First-principles data

Compound & Symmetry & System & Functional & Calculated E$_g$^dir [eV] \\
\hline
YWN3 & C2/c & at 2.5 GPa & DFT (r2SCAN) & 2.946 \\
CdI$_6$Mg$_2$ & C2/m, monoclinic & external pressure of 8 GPa & DFT (LDA) & 1.985 \\